Calculated properties

crystal; symmetry; observed; method; formation energy [eV per atom]
Hf2BiAgO6; Pmn21; -; r2SCAN; -2.55
MoNbBa2O6; Fm-3m; -; r2SCAN; -2.93
Al2AuLi; Fm-3m; -; r2SCAN; -0.38
AlSr3O4F; I4/mcm; -; r2SCAN; -3.35
PaScCeO6; Cmcm; -; r2SCAN+U; -3.89
SrO; Cm; SrO (NaCl type, Fm-3m): formation enthalpy = -592 kJ/mol, or -3.068 eV/atom (298 K); r2SCAN; -2.83
Tl3OI; P63/mmc; -; r2SCAN+rVV10; -0.71
ZrBa2GeO6; R-3m; -; r2SCAN; -3.03
CdLiPS4; I-4; -; r2SCAN+rVV10; -0.74
Fe2P; P-62m; formation enthalpy = -38.3 kcal/mol (298 K); r2SCAN; -0.31
RhLaSi; P4/nmm; -; r2SCAN+rVV10; -1.00
Ti8N; P-3m1; -; PBE; -0.42
BaLuF5; P4/nbm; -; r2SCAN; -4.31
Fe3N; C2221; -; r2SCAN; -0.02
CaPd3Ge2; Imma; -; r2SCAN; -0.69
B3O4F; Cmc21; -; r2SCAN; -2.61
Ir3CoFe3Mn; R-3m; -; r2SCAN; -0.23
Th5Ge3B; P63/mcm; -; r2SCAN; -0.64
Ni3AlSi; Pnma; -; PBE; -0.51
LiMnP; P4/nmm; -; r2SCAN+rVV10; -0.63
ordered MnSb0.5As0.5; Pnma; -; r2SCAN; -0.31
Mn3Li2B2O7; Cc; -; r2SCAN; -2.24
Ga2BaSiTe6; P1; -; HSEsol; -0.66
BaIn2Po4; I422; -; r2SCAN; -0.78
Pd4AuHg2Sn; P4/mmm; -; r2SCAN; -0.29
PdCaSr; R3m; -; r2SCAN; -0.41
MoWCaO7; P-1; -; r2SCAN; -2.46
SrSb; P-6m2; -; r2SCAN; -1.16
PdRb2ClF3; P1; -; r2SCAN; -2.15
CrGdO3; Pnma; -; PBE; -2.76
FeCaBaN2; C2/m; -; r2SCAN; -0.76
SiH2S; C2/m; -; r2SCAN+rVV10; -0.28